Simulation summary

compound; symmetry; functional; result
RbAgCu2Cl4; I222; r²SCAN+rVV10; "nearest-neighbour bond length d(Cu–Cl) 2.13 Å; nearest-neighbour bond length d(Ag–Cl) 2.61 Å; nearest-neighbour bond length d(Rb–Cl) 3.28 Å"
Li4Re3O8; R-3m; r²SCAN; "nearest-neighbour bond length d(Li–O) 1.84 Å; nearest-neighbour bond length d(Re–O) 2.02 Å"
Co5 Ga4 Mo1; No. 123; r²SCAN; "nearest-neighbour bond length d(Co–Ga) 2.47 Å; nearest-neighbour bond length d(Mo–Co) 2.61 Å"
Ti6Pd5Au; Immm; r²SCAN; "nearest-neighbour bond length d(Ti–Pd) 2.77 Å; nearest-neighbour bond length d(Ti–Au) 2.82 Å"
Ga1 Pt1 Zn1; No. 129; r²SCAN; "nearest-neighbour bond length d(Pt–Ga) 2.53 Å; nearest-neighbour bond length d(Pt–Zn) 2.60 Å"
Ge5 Rh3 Sm2; No. 72; r²SCAN; "nearest-neighbour bond length d(Rh–Ge) 2.39 Å; nearest-neighbour bond length d(Sm–Ge) 2.99 Å"
NaLiYCl5; C2/c; r²SCAN+rVV10; "nearest-neighbour bond length d(Li–Cl) 2.32 Å; nearest-neighbour bond length d(Y–Cl) 2.62 Å; nearest-neighbour bond length d(Na–Cl) 2.73 Å"
ordered Cs₀.₅Rb₁.₅O; No. 224; r²SCAN+rVV10; "nearest-neighbour bond length d(Cs–O) 2.95 Å; nearest-neighbour bond length d(Rb–O) 2.95 Å"
C₂₈H₂₆N₄NiO₁₀; No. 2; r²SCAN+rVV10; "nearest-neighbour bond length d(H–O) 0.97 Å; nearest-neighbour bond length d(N–H) 1.01 Å; nearest-neighbour bond length d(H–C) 1.08 Å; nearest-neighbour bond length d(C–O) 1.21 Å; nearest-neighbour bond length d(N–C) 1.33 Å; distance between nearest carbon atoms 1.38 Å"
ZrS; I41md; r²SCAN; nearest-neighbour bond length d(Zr–S) 2.64 Å
LaAuN; I4/mmm; r²SCAN; "nearest-neighbour bond length d(Au–N) 2.21 Å; nearest-neighbour bond length d(La–N) 2.35 Å"
BaMg2Ni9; R-3m; r²SCAN; "distance between nearest nickel atoms 2.38 Å; nearest-neighbour bond length d(Mg–Ni) 2.78 Å; nearest-neighbour bond length d(Ba–Ni) 2.84 Å"
Al1 Ca1 Ga2 Pt4; No. 166; r²SCAN; "nearest-neighbour bond length d(Pt–Al) 2.42 Å; nearest-neighbour bond length d(Pt–Ga) 2.49 Å; nearest-neighbour bond length d(Ca–Pt) 3.12 Å"
Co16 Ni13; No. 217; r²SCAN; "distance between nearest cobalt atoms 2.20 Å; nearest-neighbour bond length d(Co–Ni) 2.30 Å"
Ta2Pd3Se8; Pbam; r²SCAN; "nearest-neighbour bond length d(Pd–Se) 2.45 Å; nearest-neighbour bond length d(Ta–Se) 2.55 Å"
Pt5CuZn4; P4/mmm; r²SCAN; "nearest-neighbour bond length d(Pt–Cu) 2.63 Å; nearest-neighbour bond length d(Pt–Zn) 2.63 Å"